First-principles data

tetragonal SrTiO3 in I4/mcm, Os on Ti's site, charge +3, spin 1/2, about C1 symmetry, nucleus: Sr with 12 O at 2.67 to 2.89 Å, 3.45 Å from the atom with the most spin, mean of 2 alike by hybrid DFT (HSE06) (remark: some of the distortion may be the host's own) => nuclear quadrupole coupling constant of ⁸⁷Sr 17.8 MHz, nuclear quadrupole coupling asymmetry η 0.42, net unpaired spin inside the atomic Voronoi polyhedron 0.001 electrons